Calculations on a surface O atom (bonded to Si, and to Zr of the adsorbate; 0.4 Å below the adsorbate-free surface's top heavy atom) beside the adsorbed product of the step O-Zr(C5H5)(NMe2)2* + H2O → O-Zr(C5H5)(NMe2)(OH)* + HNMe2 (earlier: ZrCp(NMe2)3 binds at O-H and loses NMe2 as HNMe2) on α-cristobalite SiO2(101) with 4.9 single silanols per nm² (coverage 0.61 per nm²) with r2SCAN on r2SCAN+rVV10 geometries (remark: the product may have lower forms) yield a Bader atomic charge q(O) in the electronic ground state of -1.49 e and a Q_Bader of O (final state, incl. core-hole charge) of -0.86 e.
With DFT (r2SCAN), we obtain for H at an interstitial site adjacent to an Al-on-Hf substitution in monoclinic hafnium dioxide (P2_1/c) (q = -2) a mean net Bader charge of 2 oxygen atoms located 2.8 Å from the center of the defect (algebraically higher of 2 site types there) of -1.33 e, an O Bader charge (one atom, 2.9 Å from the defect center) of -1.37 e, an O Bader charge (one atom, 3.5 Å from the defect center) of -1.42 e, an average Bader charge of 2 O atoms 3.7 Å from the defect center (lower-valued of 2 types at that distance) of -1.38 e, a partial charge q from Bader analysis of one O atom 3.7 Å away from the defect center, the higher in signed value of 2 types there of -1.29 e and a Hf Bader charge (one atom, 3.8 Å from the defect center) of 2.60 e.
Calculations on an O atom (in C5HF6O2; bonded to C, and to Al of the surface; one of 2 alike) of reacted hexafluoroacetylacetone (enol) (split into C5HF6O2 (on Al) and H (on O)) on clean (0001)-oriented α-Al2O3 surface (adsorption density 0.73 nm⁻²) with r2SCAN on r2SCAN+rVV10 geometries (remark: other products may be lower; less sure, as electrons probably drifted into a level that the hole pulls down) yield a Q_Bader of O (final state, incl. core-hole charge) of -0.77 e and a Bader electrons gained by the adsorbate upon core-hole creation (overestimates the charge transfer) of 0.13.